{"compound": "a-InGaZnO4", "system": "O atom (neighbours Ga at 1.85 Å (which has 4 O), Ga at 1.86 Å (4 O), In at 2.13 Å (4 O); 2.95 Å from the defect) at an O vacancy (charge 0; the missing O was bonded to 3 In and 1 Ga; nearest metals In at 1.5 Å, In at 2.1 Å, Ga at 2.5 Å, In at 2.8 Å and Ga at 3.5 Å)", "method": "r2SCAN meta-GGA", "remark": "such values missed their lab check; a learned potential made the glass", "nuclear quadrupole coupling constant C_Q of ¹⁷O [MHz]": 6.41, "asymmetry η_Q of the quadrupole coupling tensor": 0.39}